GaTe, sheet, on the lattice of GaSe by PW91 (remark: doubtful) => directionally averaged hole effective mass (harmonic mean) 0.171 m0
orthorhombic Cu₂MnSnSe₄ [Amm2, orthorhombic] by DFT-PBE => ρ_calc 5.265 g/cm³, average distance from each atom to its closest neighbor 2.467 Å [measured: Cu2MnSnSe4 (tetragonal, I-42m): density 5.43 g/cm³ (X-ray density)]